DFT results

Formula  Case  Method  Remark  Zero phonon line (hole capture at charge -2) [eV]  Relaxation energy (hole capture at charge -2) [eV]  Mean phonon energy (hole capture at charge -2) [meV]  Lower bound on the Huang Rhys factor (hole capture at charge -2)  Classical barrier to nonradiative capture (hole capture at charge -2) [eV]  Emission peak if radiative (hole capture at charge -2) [eV]
rhombohedral barium titanate  iron incorporated on the titanium sublattice (Fe_{Ti})  hybrid DFT (HSE06)  this method missed its lab check on levels  2.80  0.98  78  12.6  0.85  1.82